DFT results

BaMn2Bi2 (I4/mmm) by MACE-MPA-0 (machine-learned potential) (remark: not the ground state) -> V/N 28.0 A^3/atom
GaIn3Se2S2 (P3m1), neutral indium vacancy (site 5 of 6), supercell size: 48 atoms by MS0 -> largest local spin magnetic moment μ_spin 0.100 μB
InCuPd6 (P4/mmm), platinum incorporated on the palladium sublattice (next to 2 Cu, 2 In and 8 Pd), 1-in-24 replacement by r²SCAN -> lattice constant a 3.930 angstrom, lattice constant c 7.801 angstrom, ⟨d⟩ from the doped site to its 12 NNs 2.772 angstrom, relative change in volume per atom 0.063 %
PdCoTi2 (P4/mmm), tantalum incorporated on the titanium sublattice, 1-in-16 replacement by r²SCAN (remark: doubtful) -> DOS within ~0.4 eV of E_F 0.875 states/eV per atom, spin polarization near E_F 19.01 %, M_tot per cell 4.938 μB, largest local spin magnetic moment μ_spin 1.318 μB
BiSr8Sb5 (I-4), neutral oxygen at an interstitial site, 28-atom cell, chemical potentials of the pure elements by PBEsol (remark: doubtful: a reported test of magnetic order or of stability may not show what is said of it) -> defect formation energy -2.79 eV
Sc3SiC (Pm-3m), aluminum incorporated on the silicon sublattice, 1-in-7 replacement by r²SCAN -> DOS within ~0.4 eV of E_F 0.402 states/eV per atom
OsBr4 (Cmmm), iron incorporated on the osmium sublattice, 1-in-6 replacement by rev-vdW-DF2 -> ΔE_sub -1.29 eV
Al5RuMo2 (P4/mmm), neutral aluminum vacancy (next to 8 Al and 4 Mo), supercell size: 32 atoms by mBEEF -> DOS within ~0.4 eV of E_F 0.650 states/eV per atom
Ni4PtSc5 (P4/mmm) by HSE06 -> theoretical energy gap 0.00 eV
GaAuMg2Se4 (I-42m), neutral magnesium antisite on the gold site, supercell size: 32 atoms by r²SCAN -> mean radial displacement of the defect's first coordination shell (positive outward) -0.053 angstrom, displacement d_max of the most displaced host atom 0.059 angstrom
TiVGe (I4/mmm) by PBEsol -> C33 324.9 GPa, C44 85.54 GPa, Poisson's ratio (Voigt–Reuss–Hill average) 0.327
VSiSb (P4/nmm), zirconium incorporated on the vanadium sublattice, 1-in-8 replacement by MS1 -> DOS within ~0.4 eV of E_F 0.297 states/eV per atom
Al3PdTa2(10-10) surface (P63/mmc), 8.9 Å slab by PBEsol -> DOS within ~0.2 eV of E_F 0.714 states/eV per atom
Ni3PtCo2Fe2 (Pmm2), neutral platinum vacancy, 32-atom cell, chemical potentials of the pure elements by r²SCAN+rVV10 (remark: doubtful: it includes the strain energy of another functional's geometry) -> defect formation energy 2.67 eV
Na2KCsTe2 (P4mm), neutral sodium vacancy, supercell size: 24 atoms by mTASK (remark: doubtful) -> M_tot per cell 1 μB
Zn5Au2Ir(100) surface (I4/mmm), 10.0 Å slab by r²SCAN (remark: doubtful: the cells may differ in a second way, such as a distortion that only some of them made, so their differences needn't come from the stated change) -> surface energy 1.25 J m⁻²